DFT results

* KAcSeTe [R3m], (11-20) surface, 9.3 Å film: SG4 computed bandgap 2.09 eV